With PET-OMat-S (machine-learned potential), we obtain for FeCoPtNi [Pmmm, orthorhombic] (under uniaxial strain of +1.5% in the [010] direction) a mean atomic volume of 12 Å3/atom.